Calculated properties

formula; symmetry; case; method; remark; result
C2PSbTi4; P-6m2; Sb_P (q = 0) center, 32-atom host supercell; hybrid DFT (HSE06); -; density of states within about 0.4 eV of the Fermi level 0.407 states/eV per atom
ZrNiCuAl; F-43m; -; PET-OMat-S (machine-learned potential); -; "shear modulus (Hill average) 43.14 GPa; Young's modulus (Hill average) 117.2 GPa; elastic constant C11 180.8 GPa; elastic constant C12 117.0 GPa; elastic constant C44 52.82 GPa; Poisson's ratio (Hill average) 0.359"
TaNb5W2; I4/mmm; (100) surface, 9.1 Å film; DFT (PBEsol); -; work function 4.6 eV
GeInTe; R-3m; Sn_In center, 1 out of 8; vdW-DF2; -; substitution energy 0.6 eV
CdHgTe2(001); Pnma; 12.0 Å thick; WC; -; calculated band gap 0.9 eV
Rb2PdF3Br; Amm2; (110) surface, 7.2 Å film; HISS; doubtful: it includes the strain energy of another functional's geometry; surface energy 0.2 J/m²
Fe2PtNi; R-3m; (10-10) surface, 4.5 Å film; DFT (PBEsol); -; magnetic moment 1.7 μB per atom
BaGe4Pd4(001); I4/m; 7.2 Å thick; DFT (r2SCAN); -; surface energy 0.8 J/m²
La5SbSi2; Fmmm; Ga_Si center, 1 out of 8; HSEsol+SOC; -; density of states within about 0.4 eV of the Fermi level 0.920 states/eV per atom
AlCrPt2; P4/mmm; -; DFT (r2SCAN); -; "density of states within about 0.4 eV of the Fermi level 0.462 states/eV per atom; spin polarisation near the Fermi level 38.67 %; shear modulus (Hill average) 84.14 GPa; Young's modulus (Hill average) 220.7 GPa; elastic constant C11 281.9 GPa; elastic constant C12 129.4 GPa"
zirconium monosulfide (ZrS); P4/nmm; W_Zr center, 1 out of 16; HISS; -; density of states within about 0.4 eV of the Fermi level 0.371 states/eV per atom
ScIrBi; F-43m; neutral Sc-on-Ir antisite, 24-atom cell, from the pure elements; MACE-MPA-0 (machine-learned potential); -; formation energy 1.6 eV